First-principles data

## Bi4TeSe5 (Cm, no. 8)
r2SCAN+D3(BJ) results
computed direct band gap: 0.562 eV

## Ba2TiZrO6 (Amm2)
HSE06+BSE results
ground-state direct-exciton binding energy: 0.807 eV
BSE refractive index at 589 nm: 2.230

## MgTaAu2 (Pmmm, no. 47)
DFT-HSE06 results
polycrystalline transverse sound velocity: 1.910 km/s
θD from the mean sound velocity: 245.8 K

## Au2AgZn (Fm-3m, no. 225), at 16 GPa
DFT-HSE06 results
computed band-gap energy: 0.00 eV

## YCuSi (P4/nmm, no. 129)
PET-OMat-S (machine-learned potential) results
bulk modulus B: 89 GPa

## Cd3HgS4 (R3m, no. 160)
DFT-r2SCAN results
remark: without LO-TO splitting
highest-frequency Γ mode without LO–TO splitting: 294 cm^-1

## TlK4CuO2S (P4/mmm, no. 123)
DFT-HSE06 results
density: 3.312 g cm⁻³
mean NN distance: 2.456 Å
cell length a: 5.250 Å
length of lattice vector c: 8.885 Å
mean bond length between the Tl site and its 2 nearest neighbours: 2.649 Å

## CsCl-type CsI (Pm-3m), at 0.5 GPa
DFT-r2SCAN results
modulus of rigidity (Hill average): 8.73 GPa
E_VRH: 21.87 GPa
elastic tensor component C11: 27.13 GPa
elastic tensor component C12: 8.59 GPa
elastic tensor component C44: 8.38 GPa
experiment: CsI (B2, Pm-3m) at ambient pressure: C11 24.6 GPa (single crystal, 298 K); CsI (CsCl type, Pm-3m) at ambient pressure: C12 6.61 GPa (single crystal, 298 K, adiabatic), C44 6.29 GPa (single crystal, 298 K, adiabatic); CsI (cubic, Pm-3m) at ambient pressure: shear modulus 7.1 GPa (polycrystal, 293 K), Young's modulus 18 GPa (polycrystal, 293 K)